Compound  Symmetry  Case  Theory  Remark  Result
4H-SiC  P63mc  Ge substituting for Si (site 2 of 2), 1 in 16  PBEsol  -  substitutional energy 1.34 eV
SrTiNiAs2  No. 119  -  SevenNet-0 (machine-learned potential)  -  lowest q = 0 optical phonon frequency ν_opt (minus sign if imaginary) 66.20 1/cm
TaMo3Se8  No. 25  -  r²SCAN+D3(BJ)  -  density 7.318 g cm⁻³; mean nearest-neighbor separation 2.538 Å; unit-cell parameter a 3.344 Å; unit cell dimension b 12.89 Å; length of lattice vector c 5.796 Å; average distance from Mo to its 6 nearest neighbors 2.536 Å
WPt3Ni  -  (010)-oriented slab, about 14 Å thick (on the ordered crystal's own axes), with Pd for the outermost Pt  LDA  -  N(E) within ~0.2 eV of EF 0.808 states/eV per atom
MgHfAs2  No. 166  (11-20) slab, 7.6 Å film  HISS+SOC  doubtful: this k-mesh is coarse for a metal  EA 3.95 eV
Cd3HgZnS5  No. 160  -  SOGGA  -  calculated energy band gap 0.51 eV
MnAu2Ga  Fm-3m  neutral Mn-on-Au antisite, 32-atom cell, from the pure elements  PBEsol  -  E_f 0.84 eV
Ti2Ni  -  (101)-oriented slab, about 14 Å thick ({310} on the underlying cubic axes), with Zr for the outermost Ti  PBEsol  -  mean nearest-neighbor separation 2.565 Å; thickness between the outermost atoms 13.42 Å; distance from a substituent to the closest unsubstituted atom of the slab 2.678 Å
Ba2Ag4BiAs3  No. 115  neutral arsenic monovacancy (4-fold site), 30-atom cell  r²SCAN  -  N(E) within ~0.4 eV of EF 0.270 states/eV per atom
LaPt2Ga  No. 194  -  PBEsol  -  V/N 20.1 Å3/atom
SrMnPdAs2  No. 119  -  MACE-MPA-0 (machine-learned potential)  doubtful: it relaxed to a cell whose proportions differ from the given one's by over 8%  lowest q = 0 optical phonon frequency ν_opt (minus sign if imaginary) 57.46 1/cm
PdAgZn2  No. 225  copper incorporated on the palladium sublattice, 1 in 8  r²SCAN+SOC  -  substitutional energy 1.08 eV
Ge3Sn4Si  I-42m  -  r²SCAN  -  enthalpy of formation 0.06 eV/atom
TaMoSe2Te2  No. 156  -  PBEsol  doubtful  maximum site-projected spin moment 0.000 Bohr magnetons
Ga2Al2As3Sb  No. 8  neutral gallium monovacancy (site 1 of 4), 48-atom cell  LDA  doubtful: the moment doesn't fit the electron count, so bands are partly filled on this k-mesh  calculated ε(lowest unoccupied) − ε(highest occupied) 0.000 eV
Nb3V2C2N3  No. 156  -  r²SCAN  -  unit-cell parameter a 2.917 Å; length of lattice vector c 13.87 Å